Simulation summary

Task: estimate the TM result for Ca3SeSi2C (space group No. 65) (remark: doubtful: the cell and its end members may not have kept one structure).
Answer: ΔH_mix relative to Ca3SeC3 (Cmmm) and Ca3SeSi3 (Cmmm) 5.879 meV per atom